Computed values

CuAl7 (P4/mmm, tetragonal), manganese dopant on a copper site, site fraction 1/8 by DFT (r2SCAN) -> substitution energy -0.47 eV
Cd4Zn4S7Se (P3m1, trigonal), copper dopant on a zinc site (site 3 of 4), site fraction 1/12 by DFT (PBEsol) -> substitution energy 1.81 eV